DFT results

We ran rVV10 on PbSnGa2Se2 (space group R3m, #160) (remark: doubtful: the cells may differ in a second way, such as a distortion that only some of them made, so their differences needn't come from the stated change) and found that its formation energy from the elements is -0.24 eV per atom. When SnGe5S2Te4 (space group Cm, #8) is calculated with PET-MAD-S 1.6 (machine-learned potential), the formation energy from the elements is -0.11 eV per atom. When InAgAuNi (space group I-4m2, #119) is calculated with r2SCAN-L, the formation energy from the elements is -0.01 eV per atom. When PtLi5 (space group P4/mmm, #123) is calculated with PET-OMAD-S (machine-learned potential), the formation energy from the elements is -0.20 eV per atom.